PBE predicts that HfWCGe in No. 160 (constrained to the HfWCSi lattice) has an electronic density of states near the Fermi level (within about 0.2 eV) of 0.356 states/eV per atom and a Fermi-surface average of vF of 4.412 10⁵ m/s. PBE predicts that AsTe in No. 225 (-1% biaxial strain parallel to (001)) has an electronic density of states near the Fermi level (within about 0.2 eV) of 0.508 states/eV per atom and a Fermi-surface average of vF of 15.10 10⁵ m/s.